Calculated properties

ωB97M-V/SMD//B3LYP-D4 with no outer waters run on [TiO(C2F3O2)(OH)(H2O)3] in water, distorted octahedral, singlet, ligand bound by 1 carboxyl O; ligand, in any protonation state: trifluoroacetate finished: Ti–O(carboxyl) Wiberg bond index = 0.35, Ti–oxo Wiberg bond index = 1.94, Wiberg bond order of the Ti–hydroxide bond = 0.88, lowest Ti–O(H2O) WBI = 0.13, highest WBI among the Ti–H2O bonds = 0.34
ωB97M-V/SMD//B3LYP-D4 with no outer waters run on [Ti(C8H5O4)(OH)3(H2O)2] in water, distorted octahedral, singlet, ligand bound by 1 carboxyl O, protonated at carboxyl O; ligand, in any protonation state: phthalate finished: Ti–O(carboxyl) Wiberg bond index = 0.40, smallest WBI between Ti and coordinated OH⁻ = 0.93, Ti–OH Wiberg bond order (highest value) = 1.08, lowest Ti–O(H2O) WBI = 0.24, highest WBI among the Ti–H2O bonds = 0.25
ωB97M-V/SMD//B3LYP-D4 with no outer waters run on [TiO(C3H2O4)(H2O)3] in water, distorted octahedral, singlet, ligand bound by 2 carboxyl O; ligand, in any protonation state: malonate finished: Ti–O(carboxyl) Wiberg bond index = 0.56, Ti–oxo Wiberg bond index = 1.99, lowest Ti–O(H2O) WBI = 0.12, highest WBI among the Ti–H2O bonds = 0.33